Q: What does r²SCAN+rVV10 give for WCl5 on clean Ir(111) (coverage 0.98 per nm², intact)?
A: The closest bonding distance of adsorbate W to surface Ir is 2.48 Å, the closest bonding distance of adsorbate Cl to surface Ir is 2.40 Å and the maximum change in W–Cl bond length upon adsorption is 0.322 Å.